tetragonal LaOBiS₂, two-dimensional structure, 1 layer | DFT-LDA (remark: doubtful: it includes the strain energy of another functional's geometry) | cleavage energy 0.47 J/m²